Simulation summary

We ran r2SCAN+U on Mg2CrF6 in P42/mnm and found that its energy separation to the next valence band of the same spin is 0.00 eV.